Simulation summary

When gaseous Sc(MeCp)3⁻ (doublet, anion of: tris(methylcyclopentadienyl)scandium) is calculated with ωB97X-D3(BJ), the zero-point vibrational energy (ZPVE) is 9.105 eV.
We ran ωB97X-D3(BJ) on gaseous BH2(SiMe3) (name: (trimethylsilyl)borane) and found that its zero-point vibrational energy (ZPVE) is 3.570 eV.